Formula, Symmetry, System, Functional, Theoretical band gap E_g [eV]
Ag4InSn3Sb4, "Pm, #6", -, HSE, 0.00
La2YO3, P-3m1, +1.2% biaxial strain in the (0001) plane, rSCAN, 0.00